Task: estimate the r2SCAN+rVV10 result for a surface O atom (bonded to N of the adsorbate; 1.7 Å above the adsorbate-free surface's top heavy atom) beside reacted NF3 (split into NO (with O from the slab, on O) and 3 × F (on In)) on bare bixbyite In2O3(111) (coverage 0.56 per nm²) (remark: other products may be lower).
Answer: distance from surface O to the bonded N atom of the adsorbate 1.17 Å

Q: What does RPBE//rev-vdW-DF2 give for N₂O on EtCp-precovered Rh(111) (1.9 EtCp/nm²) (lateral cell area: 1.57 nm²) (remark: the same calculation in rev-vdW-DF2 missed its lab check on clean surfaces)?
A: The ΔE_ads (negative for stable adsorption) is 0.26 eV.

Task: estimate the binary-encounter-Bethe (BEB) theory on Hartree-Fock orbitals with an ωB97M-V threshold result for gaseous SiMe3(dmae) (name: (2-dimethylaminoethoxy)trimethylsilane) (remark: this method missed its lab check).
Answer: maximum total electron-impact ionization cross section 25.6 Å²

Q: What does ωB97M-V/C-PCM//B3LYP-D4 give for the aqueous cleavage of the Si-Si bond of SiH(OSiH3)2-SiH3 (a cluster model of silicon's native oxide) by acid hydrolysis with H3O⁺ (with 3 extra explicit water molecules and 1 M etchant, via a direct route with no adduct, other than the lowest route identified) (remark: this method missed its lab check; probably too high, as the hydronium must stay beside the bond)?
A: The largest free energy barrier at 25 °C measured from the reactants or any preceding minimum is 187.0 kJ mol⁻¹.

Task: estimate the r2SCAN on r2SCAN+rVV10 geometries result for a surface O atom (bonded to H and Zn, and to Si of the adsorbate; donating an H bond to O; 0.7 Å above the adsorbate-free surface's top heavy atom) beside intact adsorbed SiH2Cl2 on hydroxylated wurtzite ZnO(0001), with 5.6 bridging OH per nm² (coverage 0.92 per nm²) (remark: the slab has an unscreened polarization field; at best metastable, as a reacted form is lower; a bond of the surface opens).
Answer: ground-state Bader charge of O -1.48 e and Bader charge of O with the core hole (hole charge included) -0.90 e

Q: What does r2SCAN+rVV10 give for α-quartz SiO2(0001) with 9.7 F per nm², after replacing 1.4 O per nm² by 2 F each (1.44 nm² cell)?
A: The energy of the highest occupied electronic state in the slab's upper half, with the vacuum level at zero is -9.59 eV and the lowest unoccupied eigenvalue of the upper half of the slab, aligned to the vacuum level is -2.06 eV.

Task: estimate the RPBE//rev-vdW-DF2 result for the reaction Ru(EtCp)2* → Ru(EtCp)* + (EtCp)* on Ru(0001) precovered with 3.8 CO per nm² (1.59 nm² cell) (remark: the saddle is mainly another motion than the bond's breaking; the reactant is unbound in this method, so this means little).
Answer: activation energy from the adsorbed reactant 1.60 eV

Q: What does optB88-vdW//rev-vdW-DF2 give for H₂* → 2 H* on CH₂CHCH₂-precovered Ir(211) (1.8 CH₂CHCH₂/nm²) (lateral cell area: 1.09 nm²) (remark: the same calculation in rev-vdW-DF2 missed its lab check on clean surfaces' barriers; the saddle is mainly another motion than the bond's breaking)?
A: The reverse barrier height, E_b,rev, from products at infinite separation on the surface is 1.54 eV and the energy of the activated complex relative to the reactant in the gas phase is 0.12 eV.

Q: What does hybrid DFT (HSE06) give for a zirconium substitutional on aluminum next to a magnesium substitutional on aluminum in wurtzite AlN (P6₃mc, no. 186) (charge +1, spin 1/2, about Cs symmetry, nucleus: Mg with 4 N at 1.99 to 2.18 Å, part of the defect, 2.18 Å from the atom with the most spin) (remark: the isotropic part lacks core polarization)?
A: The ²⁵Mg isotropic hyperfine coupling constant is 7.57 MHz and the anisotropic ²⁵Mg hyperfine coupling constant b (A∥ = a + 2b) is -2.21 MHz.

Task: estimate the hybrid DFT (HSE06) result for Al on Ga's site next to Zn on Ga's site in β-Ga2O3 (C2/m) (charge +1, spin 1, on the Ga site with 4 O at a mean 1.84 Å and the Ga site with 6 O at a mean 2.00 Å, about C1 symmetry, nucleus: Zn with 4 O at 1.85 to 2.02 Å, part of the defect, 2.02 Å from the atom with the most spin).
Answer: C_Q(⁶⁷Zn) -31.8 MHz, asymmetry of the EFG tensor 0.40, Voronoi atomic spin population ρ 0.005 electrons, integrated s spin density inside the atomic PAW sphere -0.006 electrons, l = 1 component of the spin population in the atom's PAW sphere -0.010 electrons and d contribution to the site's PAW-sphere spin magnetisation 0.021 electrons

Task: estimate the DD-r2SCAN result for a carbon substitutional on silicon next to an aluminum substitutional on silicon in β-Si₃N₄ (N↑ − N↓ equivalent to 0 μB at q = -1 and 1 μB at q = -2) (remark: the pair isn't bound at some charges; from an extrapolated curve; such values missed their lab check).
Answer: Franck–Condon shift d_FC in charge state -2, from the geometry of charge state -1 2.54 eV and dimensionless Huang–Rhys coupling constant S for the defect relaxing in charge state -2 from its charge -1 geometry 58

Task: estimate the r2SCAN ΔSCF on r2SCAN+rVV10 geometries result for a C atom (in C3H9Si; bonded to 3 H and Si) of reacted SiMe3Cl (split into C3H9Si (on Ta) and Cl (on Ta)) on Ta(110) (clean surface) (surface coverage 0.81 nm⁻²) (remark: its lab check passed, but had no case like this; other products may be lower).
Answer: C 1s core-level binding energy relative to E_F (calibrated against one experimental peak) 283.83 eV

Task: estimate the HSE06 on r2SCAN+rVV10 geometries result for perovskite SrTiO₃ with 1 Sr replaced by Ca and 1 Ti by Zr in a supercell of 8 formula units (disorder modeled by one quasirandom supercell at zero stress) (remark: not checked against measurements; the perovskite cell's tilts and polarity may come from its cation order).
Answer: excess energy over a mechanical mixture of 0.875 perovskite SrTiO₃ and 0.125 perovskite CaZrO₃ 69.9 meV per formula unit

Q: What does DFT (r2SCAN) give for As_Al at the Al core of the 30° Shockley partial dislocation in AlAs (F-43m, no. 216) (Burgers vector 1/6⟨112⟩, line along ⟨110⟩, glide plane (111), core structure: glide set, with its core atoms paired along the line, one defect per 16.1 Å of line) (remark: this method missed its lab check in Si; includes the potential of a charged line, which depends on the cell)?
A: The E_b to the dislocation (E_b > 0 attractive), E_F at midgap, q_core = +2, q_bulk = +1 is 1.70 eV, the binding energy to the dislocation in charge state +2 (positive = attractive) is 2.22 eV and the binding energy to the dislocation in charge state +1 (positive = attractive) is 1.72 eV.

Q: What does PBEsol ΔSCF on r2SCAN geometries give for a silver substitutional on magnesium in rock salt MgO (charge -1, atom: O with 5 Mg at 1.95 to 2.10 Å and 1 Ag at 2.31 Å, 2.3 Å from the defect) (remark: such values missed their lab check)?
A: The change in oxygen 1s binding energy from its perfect-crystal value is -0.92 eV.

Q: What does r2SCAN on r2SCAN+rVV10 geometries give for an N atom (in C12H29N3Ta; bonded to 2 C and Ta; one of 2 alike) of the adsorbed product of the step O-H* + Ta(NtBu)(NEt2)3 → O-Ta(NtBu)(NEt2)2* + HNEt2 on amorphous HfO2 with 6.7 OH per nm² (coverage 0.84 per nm²) (remark: one small patch, and a learned potential made the glass; the product may have lower forms)?
A: The ground-state Bader charge of N is -1.26 e, the Bader charge of N with the core hole (hole charge included) is -1.20 e, the number of electrons gained by the adsorbate on core-hole formation from Bader analysis, which overestimates the charge transfer is 0.14 and the full span of initial-state N 1s XPS shifts within the set of like atoms (highest − lowest) is 0.34 eV.

Task: estimate the RPBE ΔSCF on r2SCAN+rVV10 geometries result for a C atom (bonded to 2 H and 2 C; one of 2 alike) of intact adsorbed BuSH on bare CoSi2(111), ending in a Si-Co-Si trilayer (coverage 0.91 per nm²) (remark: not checked against measurements; the hole is probably overscreened in this small cell).
Answer: core-level C 1s binding-energy shift (relative to C bonded to 2 H and 2 C in gaseous BuSH, the lower in binding energy of 2 such, after adding the adsorbate-free surface's work function) -0.73 eV

Q: What does HISS give for a silicon substitutional on gallium next to a nitrogen substitutional on oxygen in InGaZnO₄ (P2/m, no. 10) (cation-ordered structure, O site coordinated by 2 Ga + 2 Zn (mean distance 2.03 Å), total magnetic moment 1 μB for q = +1 and 0 μB for q = 0)?
A: The ΔQ (+1/0) is 3.90 amu^½ Å and the maximum displacement of any atom between the q = +1 and q = 0 geometries is 0.32 Å.

Q: What does LAK on r2SCAN geometries give for a Ga atom (bonded to 4 O at 1.84 to 1.91 Å) in amorphous In-Ga-Zn oxide (In:Ga:Zn = 2:1:3) (defect-free, quenched sample 6) (remark: such values missed their lab check; a learned potential made the glass)?
A: The ⁷¹Ga quadrupole coupling constant (C_Q) is -21.3 MHz.

Q: What does r2SCAN with a full core hole give for the O atom (of those within 4 Å) whose 1s level changes most at an O vacancy (charge 0) in amorphous GaZnO_x (Ga/Zn = 1/1) (remark: such values missed their lab check; a learned potential made the glass; some sites include a lasting rearrangement of the glass)?
A: The 1σ(ΔE_centroid) for O K-edge absorption over 32 sites is 0.20 eV, the ⟨ΔE_centroid⟩ (O K-edge XAS, same atom with defect minus without, mean over the 10 sites bonded to 2 Ga and 1 Zn) is 0.03 eV, the ⟨ΔE_centroid⟩ (O K-edge XAS, same atom with defect minus without, mean over the 6 sites bonded to 2 Ga and 2 Zn) is 0.07 eV, the mean change in the first moment of the O K-edge absorption spectrum of each atom on introducing the defect, over the 4 O atoms bonded to 3 Ga is 0.00 eV, the ⟨ΔE_centroid⟩ (O K-edge XAS, same atom with defect minus without, mean over the 6 sites bonded to 1 Ga and 2 Zn) is 0.10 eV and the ⟨ΔE_centroid⟩ (O K-edge XAS, same atom with defect minus without, mean over the 5 sites bonded to 1 Ga and 3 Zn) is -0.05 eV.

Q: What does DFT (r2SCAN) give for an arsenic substitutional on germanium next to an aluminum substitutional on germanium in rutile GeO₂ (P4₂/mnm, no. 136) (most stable configuration of each charge state) (remark: not checked against measurements)?
A: The Ω_rel at q = 0 is -1.6 Å3, the strain derivative of the formation energy in charge state 0 under tensile biaxial strain in the (001) plane is 18 meV/% and the dE_f/dε (uniaxial stress ∥ [100], tensile ε > 0, q = 0) is 5 meV/%.

Q: What does rev-vdW-DF2 give for the reaction MoOCl3* → MoCl3* + O* on Mo(110) precovered with 23.2 B per nm² (1.12 nm² cell) (remark: this method missed its lab check on clean surfaces' barriers; the barrier may be too high, as the path starts above the reactants' lowest state)?
A: The activation energy from the adsorbed reactant is 1.31 eV, the energy of the activated complex relative to the reactant in the gas phase is -2.09 eV and the E_TS(covered) − E_TS(clean), both relative to the gas phase is 2.70 eV.

Q: What does PBE0-D3(BJ) on r2SCAN+rVV10 geometries give for the reaction P-O + CH3OH → P-OCH3 + H-O of one molecule with one P-O bond in borophosphosilicate glass with three B and two P to 14 Si (modelled as Si28B6P4O75) (at one 1.56 Å bond picked for a low transition state, with the attacked P bonded to 4 O, and the leaving O to 1 P and 1 Si at an angle of 147° to the bond) (remark: the glass is a bond-switching model)?
A: The calculated HOMO–LUMO gap at Γ of the initial molecule-free cell is 7.63 eV, the calculated cell bandgap at the Γ point with the molecule adjacent, prior to reaction is 7.18 eV and the calculated product-state energy gap of the cell at the Gamma point is 7.67 eV.

Task: estimate the RPBE result for diffusion of the pair of substitutional Si and a vacancy on Ni sites along the Σ7 (321)[-111] symmetric tilt grain boundary in CsCl-type NiAl (remark: not checked against measurements; a path might leave an antisite behind; the defect's lowest form includes an antisite, and might come apart).
Answer: lowest-direction migration energy relative to bulk -0.33 eV and migration barrier in the easiest direction minus the bulk's, plus the segregation energy -1.47 eV